DFT results

formula	case	functional	remark	reaction energy for filling the oxygen vacancy with ½N2 (charge state 0 → -1, Fermi level at the CBM, negative if favorable) [eV]	reaction energy for filling the oxygen vacancy with ½N2 (charge state +2 → -1, Fermi level at the CBM, negative if favorable) [eV]
N on O's site in amorphous InGaZnO4 of low density (5.24 g/cm³)	at an O site originally bonded to Zn at 2.02 Å, Zn at 2.04 Å, In at 2.22 Å, In at 2.23 Å	DFT-r2SCAN	a learned potential made the glass; not checked against measurements, and a related check on crystals missed; one site in one model	-0.19	0.10